First-principles data

rutile SnO2, Ni replacing Sn (Ni(Sn)), charge +1, spin 1/2, about C2v symmetry, nucleus: Sn with 6 O at 2.06 to 2.09 Å, 4.89 Å from the atom with the most spin, mean of 4 alike by PBEsol on HSE06 geometries (remark: the isotropic part lacks core polarization) => ¹¹⁹Sn isotropic hyperfine parameter 17.0 MHz, anisotropic ¹¹⁹Sn hyperfine coupling constant b (A∥ = a + 2b) -0.18 MHz